Computed values

Within RPBE, the (110) surface of rock-salt SrS [Fm-3m] (12.8 Å film) is found to have an ionisation energy of 4.05 eV.

In the lab, SiO2 (amorphous) shows an ionisation energy of 9.4 eV. Within PBE, the (110) surface of stishovite (SiO2) [P42/mnm] (15.0 Å film) is found to have an ionisation energy of 7.90 eV.